Task: estimate the revTPSS result for MgCd2Hg2S5 (R3m) (at 4 GPa).
Answer: electron effective mass m* 0.10 m₀

Q: What does WC give for CsHgN3O6 (R3, #146) (-3% biaxial strain in the (0001) plane)?
A: The electron effective mass m* is 0.45 m₀.

Q: What does r2SCAN meta-GGA give for CsRbNa2Cd2O4 (C2, #5) (+1.2% biaxial strain in the (001) plane)?
A: The electron effective mass m* is 0.34 m₀.

Task: estimate the r2SCAN meta-GGA result for Cs2NaInClF5 (I4mm, #107).
Answer: electron effective mass m* 0.56 m₀

Q: What does r2SCAN+rVV10+SOC give for C2Cl3N (P21/c, #14) (at 1.5 GPa)?
A: The electron effective mass m* is 1.19 m₀.

Task: estimate the vdW-DF-C09 result for CsYHgSe3 (Cmcm) (+1.5% uniaxial strain along [010], other dimensions held).
Answer: electron effective mass m* 0.22 m₀

Q: What does PBEsol+D3(BJ) give for I2Br (C2, #5) (+1% uniaxial strain along [100])?
A: The electron effective mass m* is 0.70 m₀.

Task: estimate the r2SCAN meta-GGA result for hexagonal CdTe (+4.5% shear strain between [0001] and [11-20]).
Answer: electron effective mass m* 0.09 m₀
As measured, unstrained CdTe (F-43m) has an electron mass of 0.11 m_e (density-of-states).

Task: estimate the LDA (VWN) result for GaAlPAs (P3m1, #156) (+3% biaxial strain in the (0001) plane, other dimensions held).
Answer: electron effective mass m* 0.06 m₀

Task: estimate the DFT-LDA result for PNO2F6 (C2/m, #12) (remark: doubtful).
Answer: electron effective mass m* 8.55 m₀

Task: estimate the DFT (PBEsol) result for Cs2NaLaF6 (I4/m, #87) (on the lattice of Rb2NaLaF6).
Answer: electron effective mass m* 0.45 m₀

Task: estimate the r2SCAN meta-GGA result for Ba2Si3O8 (P21, #4) (-0.75% biaxial strain in the (001) plane).
Answer: electron effective mass m* 0.47 m₀

Task: estimate the r2SCAN+D3(BJ) result for C12H12CrO6 (R3, #146) (remark: doubtful: the result may have an error that comes from the set-up or the analysis).
Answer: electron effective mass m* 5.33 m₀

Q: What does DFT (PBEsol) give for ordered MgSb0.5As1.5 (Cmc21, #36) (at 2 GPa)?
A: The electron effective mass m* is 0.34 m₀.

Q: What does HISS give for C4H10N2O4 (Pccn, #56) (+1% biaxial strain in the (010) plane)?
A: The electron effective mass m* is 2.65 m₀.

Task: estimate the r2SCAN meta-GGA result for Cs3KAg2Sb2 (Pm, #6) (remark: doubtful).
Answer: electron effective mass m* 0.45 m₀

Task: estimate the rVV10 result for C6H14N4O4Te2 (P-1, #2) (remark: doubtful).
Answer: electron effective mass m* 3.08 m₀

Q: What does DFT (PBEsol) give for PbSnO3 (P4mm, #99)?
A: The electron effective mass m* is 0.26 m₀.

Q: What does HSE06 hybrid DFT give for NaBaCoH6 (F-43m) (+3.38% shear strain between [110] and [001]) (remark: doubtful)?
A: The electron effective mass m* is 1.06 m₀.

Task: estimate the r2SCAN meta-GGA result for YSc2GaN4 (P1, #1) (P1 order with 54% unlike pairs).
Answer: electron effective mass m* 0.36 m₀

Q: What does r2SCAN meta-GGA give for BaScCuSe3 (Cmcm, #63) (+3% uniaxial strain along [100])?
A: The electron effective mass m* is 0.70 m₀.

Q: What does r2SCAN meta-GGA give for C22H24S2 (P-1, #2) (at 2 GPa)?
A: The electron effective mass m* is 4.39 m₀.

Task: estimate the AM05 result for VCoGe (F-43m).
Answer: electron effective mass m* 0.38 m₀

Q: What does DFT (PBEsol) give for NaFeClBr3 (P1, #1) (remark: doubtful)?
A: The electron effective mass m* is 8.11 m₀.

Task: estimate the DFT-LDA result for Cd2As2O7 (P-1, #2) (on the lattice of Mg2As2O7).
Answer: electron effective mass m* 0.31 m₀

Q: What does DFT (PBEsol) give for AuAlSnSe4 (I-4, #82)?
A: The electron effective mass m* is 0.08 m₀.

Q: What does AM05 give for C3H9Br2ITe (C2/c, #15) (remark: doubtful)?
A: The electron effective mass m* is 5.00 m₀.

Task: estimate the rev-vdW-DF2 result for hexagonal SrNiO3.
Answer: electron effective mass m* 1.26 m₀

Task: estimate the r2SCAN meta-GGA result for vacancy-ordered double perovskite Rb2SeBr6 (Fm-3m, #225) (+2.4% uniaxial strain along [111]) (remark: doubtful).
Answer: electron effective mass m* 0.40 m₀

Q: What does r2SCAN+D3(BJ) give for MgGa2SnO6 (P-3m1, #164)?
A: The electron effective mass m* is 0.31 m₀.

Q: What does rVV10 give for urea (CH4N2O) (at 2 GPa)?
A: The electron effective mass m* is 0.73 m₀.

Task: estimate the vdW-DF-C09 result for C9H8BrNS (P-1) (remark: doubtful).
Answer: electron effective mass m* 3.28 m₀